{"formula": "Ta2C", "sg": "No. 58", "xc": "DFT-r2SCAN", "phonon energy at which the cumulative resistivity at 77 K reaches 50% of its total [meV]": 18}
{"formula": "Cu2Al2TeSe3", "sg": "No. 5", "case": "at 600 K", "xc": "DFT-r2SCAN", "upper cut-off frequency enclosing 50% of the integrated spectral thermal conductivity κ(ω) for 100 nm grains [cm^-1]": 40, "upper cut-off frequency enclosing 90% of the integrated spectral thermal conductivity κ(ω) for 100 nm grains [cm^-1]": 94}
{"formula": "GeSiAsP", "sg": "No. 156", "case": "at 600 K", "xc": "r2SCAN+rVV10", "lattice thermal conductivity [W/mK]": 19, "lattice thermal conductivity κl in the absence of isotopic disorder [W/mK]": 19, "lattice thermal conductivity at a crystallite size of 100 nm [W/mK]": 9.9, "lattice thermal diffusivity (D_lat) [mm²/s]": 11, "isochoric heat capacity Cv [MJ/(m³ K)]": 1.79, "heat-capacity-weighted anharmonic phonon linewidth as a percentage of frequency": 0.95}
{"formula": "Hg2NpO4", "sg": "P-1", "case": "at 300 K", "xc": "r2SCAN+rVV10", "heat-carrier mean free path (median) [nm]": 7.2, "median speed of heat-carrying phonons [km/s]": 1.8, "median relaxation time of heat-carrying phonons [ps]": 4.5}
{"formula": "ZrTi2O6", "sg": "No. 8", "xc": "DFT-r2SCAN", "pressure derivative of the highest mode frequency [cm-1/GPa]": 4.0, "mode Grüneisen parameter of the highest-frequency phonon": 0.87, "minimum mode Grüneisen parameter for frequencies at or above 50 cm-1": -1.25, "K0 [GPa]": 177}
{"formula": "TiRuGe", "sg": "No. 46", "xc": "HSE06 with spin–orbit coupling", "ni at 300 K [per cm³]": 9.4e+20, "ni at 600 K [per cm³]": 1e+21, "ni at 900 K [per cm³]": 1.2e+21}
{"formula": "Bi2TeSe2", "sg": "R3m", "case": "electrons", "xc": "HSE06 with spin–orbit coupling", "S (300 K, doping 1e+18 cm⁻³) [μV K⁻¹]": -123, "S (300 K, doping 1e+19 cm⁻³) [μV K⁻¹]": -82, "S (300 K, doping 1e+20 cm⁻³) [μV K⁻¹]": -44}
{"formula": "K2NaAlF6", "sg": "Fm-3m", "case": "at 300 K", "xc": "DFT-r2SCAN", "heat-carrier mean free path (median) [nm]": 12, "median speed of heat-carrying phonons [km/s]": 2.9, "median relaxation time of heat-carrying phonons [ps]": 4.4}
{"formula": "La6UO12", "sg": "No. 148", "case": "hole carriers", "xc": "HSE06 with spin–orbit coupling", "remark": "The holes are so heavy that they may hop rather than move in bands, which the calculation assumes", "S (300 K, doping 1e+18 cm⁻³) [μV K⁻¹]": 813, "S (300 K, doping 1e+19 cm⁻³) [μV K⁻¹]": 615, "S (300 K, doping 1e+20 cm⁻³) [μV K⁻¹]": 416, "S (300 K, doping 1e+21 cm⁻³) [μV K⁻¹]": 217}
{"formula": "InGaO3 II", "xc": "DFT-r2SCAN", "Fröhlich polaron binding energy Ep (hole) [meV]": 238, "electron Fröhlich polaron binding energy [meV]": 73}
{"formula": "W2Se3S", "sg": "No. 187", "xc": "r2SCAN and r2SCAN+rVV10", "ε∞": 11.5, "lattice contribution to the static dielectric constant": 0.11, "real part of the refractive index": 3.40, "Δn": 1.299, "normal-incidence reflectance below the band gap": 0.297, "electronic polarizability αe [Å³ per formula unit]": 22.3}
{"formula": "Ba3SiO", "sg": "No. 74", "xc": "r2SCAN with spin–orbit coupling", "remark": "The undoped crystal's own electrons and holes change the coefficient by 10 μV/K or more up to 10¹⁸ per cm³ at 300 K, up to 10¹⁹ at 600 K and up to 10²⁰ at 900 K, and the second set's often at heavier doping and lower temperature too. Those values hang on the gap, and on giving electrons and holes the same relaxation time. r2SCAN usually makes a gap too narrow. HSE06 gives these bands a gap of 0.34 eV", "thermopower of the undoped material at 300 K assuming DOS-proportional scattering [μV K⁻¹]": -1, "thermopower of the undoped material at 600 K assuming DOS-proportional scattering [μV K⁻¹]": 12, "thermopower of the undoped material at 900 K assuming DOS-proportional scattering [μV K⁻¹]": -14}